Calculated properties

r2SCAN run on monoclinic Sc5MoN6 [C2/m] finished: bulk elastic modulus = 222 GPa
r2SCAN run on Sc5Co2In4 [Pbam] finished: bulk elastic modulus = 83 GPa
r2SCAN run on rhombohedral LiSnS2 [R-3m] finished: bulk elastic modulus = 51 GPa
r2SCAN run on tetragonal Sc5In2Si [I4/mcm] finished: bulk elastic modulus = 73 GPa